Calculated properties

At the r2SCAN+rVV10 level, SiH4 at the β-Si3N4(0001) surface, 6.0 Si–H bonds and 6.0 NH per nm² (molecular adsorption, coverage 0.67 nm⁻²) shows a surface distortion energy of 0.00 eV, a distortion energy of the adsorbate, E_dist,ads of 0.00 eV, an adsorbate-slab interaction energy, excluding deformation energies of -0.22 eV, an adsorption energy contribution from nonlocal vdW correlation of -0.14 eV, a change in vibrational zero-point energy (ZPE) due to adsorption of 0.03 eV and a maximum adsorbate vibrational wavenumber (harmonic approximation) of 2245 1/cm.
According to r2SCAN+rVV10, Ti(OiPr)4 adsorbed on amorphous InGaZnO4 with 6.9 OH per nm² (molecular adsorption, coverage 0.43 nm⁻²) (remark: partly dissociated, with a bond stretched by over 18%; one small patch, and a learned potential made the glass; the surface is metastable, as it has a lower form; a bond of the surface opens) has a surface distortion energy of 2.11 eV, a distortion energy of the adsorbate, E_dist,ads of 2.46 eV, an adsorbate-slab interaction energy, excluding deformation energies of -7.26 eV and an adsorption energy contribution from nonlocal vdW correlation of -0.86 eV.
At the r2SCAN+rVV10 level, H2S adsorbed on Si(100)-(2×1), with one NH2 and one H on each dimer, and every NH2 on the same side of the row (coverage 0.85 per nm², intact) shows a surface distortion energy of 0.04 eV, a distortion energy of the adsorbate, E_dist,ads of 0.01 eV, an adsorbate-slab interaction energy, excluding deformation energies of -0.39 eV, an adsorption energy contribution from nonlocal vdW correlation of -0.11 eV, a change in vibrational zero-point energy (ZPE) due to adsorption of 0.05 eV and a maximum adsorbate vibrational wavenumber (harmonic approximation) of 2692 1/cm.
At the r2SCAN+rVV10 level, SiH3(NiPr2) adsorbed at the bare (010) face of β-Ga2O3 (molecular adsorption, coverage 0.73 nm⁻²) (remark: partly dissociated, with a bond stretched by over 18%; the surface is metastable, as it has a lower form; at best metastable, as a reacted form is lower in r2SCAN+rVV10) shows a surface distortion energy of 1.69 eV, a distortion energy of the adsorbate, E_dist,ads of 3.89 eV, an adsorbate-slab interaction energy, excluding deformation energies of -7.48 eV and an adsorption energy contribution from nonlocal vdW correlation of -0.64 eV.
According to r2SCAN+rVV10, atomically adsorbed chlorine on bare α-Al2O3(0001) (adsorbate surface density 0.73 × 10¹⁸ m⁻²) (remark: the gap nearly closes, so it's sensitive to the cell and method) has a surface distortion energy of 1.40 eV, an adsorbate-slab interaction energy, excluding deformation energies of -3.30 eV, an adsorption energy contribution from nonlocal vdW correlation of -0.09 eV, a change in vibrational zero-point energy (ZPE) due to adsorption of 0.03 eV and a maximum adsorbate vibrational wavenumber (harmonic approximation) of 545 1/cm.
According to r2SCAN+rVV10, CH4 adsorption on OH- and H-covered Ge(100)-2×1, one OH and one H per dimer, all OH on the same side of the row (molecular adsorption, coverage 0.78 nm⁻²) has a surface distortion energy of 0.02 eV, a distortion energy of the adsorbate, E_dist,ads of 0.00 eV, an adsorbate-slab interaction energy, excluding deformation energies of -0.18 eV, an adsorption energy contribution from nonlocal vdW correlation of -0.10 eV, a change in vibrational zero-point energy (ZPE) due to adsorption of 0.03 eV and a maximum adsorbate vibrational wavenumber (harmonic approximation) of 3145 1/cm.
According to r2SCAN+rVV10, CF2 adsorbed on hydroxylated α-quartz SiO2(0001) with 9.7 geminal OH groups per nm² (molecular adsorption, coverage 0.70 nm⁻²) (remark: at best metastable, as a reacted form is lower in r2SCAN+rVV10) has a surface distortion energy of 0.21 eV, a distortion energy of the adsorbate, E_dist,ads of 0.01 eV, an adsorbate-slab interaction energy, excluding deformation energies of -0.58 eV, an adsorption energy contribution from nonlocal vdW correlation of -0.11 eV, a change in vibrational zero-point energy (ZPE) due to adsorption of 0.06 eV and a maximum adsorbate vibrational wavenumber (harmonic approximation) of 1265 1/cm.
According to r2SCAN+rVV10, O2 adsorption on chlorinated rutile-phase TiO2(110) (2.6 Cl_t and 2.6 Cl_br per nm²) (molecular adsorption, coverage 0.87 nm⁻²) has a surface distortion energy of 0.01 eV, a distortion energy of the adsorbate, E_dist,ads of 0.00 eV, an adsorbate-slab interaction energy, excluding deformation energies of -0.25 eV, an adsorption energy contribution from nonlocal vdW correlation of -0.15 eV, a change in vibrational zero-point energy (ZPE) due to adsorption of 0.02 eV and a maximum adsorbate vibrational wavenumber (harmonic approximation) of 1620 1/cm.
According to r2SCAN+rVV10, atomic O adsorbed on hydroxylated bixbyite In2O3(111), with 3.4 bridging OH per nm² (adsorbate surface density 0.56 × 10¹⁸ m⁻²) (remark: a bond of the surface opens) has a surface distortion energy of 2.39 eV, an adsorbate-slab interaction energy, excluding deformation energies of -4.58 eV, an adsorption energy contribution from nonlocal vdW correlation of -0.09 eV, a change in vibrational zero-point energy (ZPE) due to adsorption of 0.09 eV and a maximum adsorbate vibrational wavenumber (harmonic approximation) of 875 1/cm.
At the r2SCAN+rVV10 level, adsorbed Mo(C6H6)2 on bare Ru(0001) (molecular adsorption, coverage 0.99 nm⁻²) (remark: partly dissociated, with a bond stretched by over 18%; at best metastable, as a reacted form is lower in r2SCAN+rVV10) shows a surface distortion energy of 0.77 eV, a distortion energy of the adsorbate, E_dist,ads of 6.92 eV, an adsorbate-slab interaction energy, excluding deformation energies of -10.87 eV and an adsorption energy contribution from nonlocal vdW correlation of -1.40 eV.
According to r2SCAN+rVV10, HNMe2 adsorbed on a free sheet of graphene (molecular adsorption, coverage 0.77 nm⁻²) has a surface distortion energy of 0.00 eV, a distortion energy of the adsorbate, E_dist,ads of 0.00 eV, an adsorbate-slab interaction energy, excluding deformation energies of -0.31 eV and an adsorption energy contribution from nonlocal vdW correlation of -0.19 eV.
According to r2SCAN+rVV10, SiH2(NEt2)2 adsorbed on amorphous HfO2 with 6.7 OH per nm² (molecular adsorption, coverage 0.42 nm⁻²) (remark: one small patch, and a learned potential made the glass) has a surface distortion energy of 0.10 eV, a distortion energy of the adsorbate, E_dist,ads of 0.13 eV, an adsorbate-slab interaction energy, excluding deformation energies of -1.57 eV and an adsorption energy contribution from nonlocal vdW correlation of -0.81 eV.
At the r2SCAN+rVV10 level, SiHCl3 on clean RuAl(110) (molecular adsorption, coverage 1.00 nm⁻²) (remark: at best metastable, as a reacted form is lower in r2SCAN+rVV10) shows a surface distortion energy of 0.08 eV, a distortion energy of the adsorbate, E_dist,ads of 0.02 eV, an adsorbate-slab interaction energy, excluding deformation energies of -1.00 eV, an adsorption energy contribution from nonlocal vdW correlation of -0.40 eV, a change in vibrational zero-point energy (ZPE) due to adsorption of 0.01 eV and a maximum adsorbate vibrational wavenumber (harmonic approximation) of 2273 1/cm.
According to r2SCAN+rVV10, CF3COOH/θ-TaN(0001), bare Ta termination (molecular adsorption, coverage 1.12 nm⁻²) (remark: the surface is metastable, as it has a lower form; at best metastable, as a reacted form is lower in r2SCAN+rVV10) has a surface distortion energy of 0.16 eV, a distortion energy of the adsorbate, E_dist,ads of 3.92 eV, an adsorbate-slab interaction energy, excluding deformation energies of -7.20 eV and an adsorption energy contribution from nonlocal vdW correlation of -0.45 eV.
According to r2SCAN+rVV10, MoF6 adsorbed at the fluorinated (10-10) face of wurtzite ZnO, 11.9 F per square nanometre (molecular adsorption, coverage 0.75 nm⁻²) (remark: partly dissociated, with a bond stretched by over 18%; the surface is metastable, as it has a lower form; at best metastable, as a reacted form is lower in r2SCAN+rVV10; a bond of the surface opens) has a surface distortion energy of 7.90 eV, a distortion energy of the adsorbate, E_dist,ads of 5.55 eV, an adsorbate-slab interaction energy, excluding deformation energies of -14.67 eV and an adsorption energy contribution from nonlocal vdW correlation of -0.53 eV.
At the r2SCAN+rVV10 level, BiPh3 adsorbed on bare Cu(111) (molecular adsorption, coverage 0.67 nm⁻²) (remark: at best metastable, as a reacted form is lower in r2SCAN+rVV10) shows a surface distortion energy of 0.02 eV, a distortion energy of the adsorbate, E_dist,ads of 0.33 eV, an adsorbate-slab interaction energy, excluding deformation energies of -2.20 eV and an adsorption energy contribution from nonlocal vdW correlation of -1.17 eV.